Task: estimate the LAK ΔSCF on r²SCAN geometries result for a Hf atom (bonded to 4 O at 1.94 to 2.16 Å and 1 N at 2.02 Å; 2.0 Å from the defect's centre; 2.9 Å into the monoclinic HfO2(001) from the electrode's outer plane) at an O vacancy (2.0 Å into the monoclinic HfO2(001) from the electrode's outer plane) in a stack of monoclinic HfO2(001) between TaN(001) electrodes (remark: atoms' shifts narrowly missed their lab check; one small model of the interface; the stack has a lower, rebuilt form; atoms move off their sites; a final state screened by an electron from the metal, up to 1 eV under the poorly screened one; the oxide's binding energies are probably too high).
Answer: Hf 4f binding energy relative to gas-phase HfF4 (solid referenced to the Fermi level, gas to the vacuum level) -8.77 eV

Q: What does DD-PBE0 give for an O vacancy in amorphous In2O3 (in cells of 150 atoms) (mean over sites, Fermi level at the conduction band minimum, against ½O2) (remark: a learned potential made the glass; not checked against measurements; some of its traps are shallow in r2SCAN, and may ionise in a larger cell)?
A: The energy required to form the defect in charge state 0 is 3.13 eV.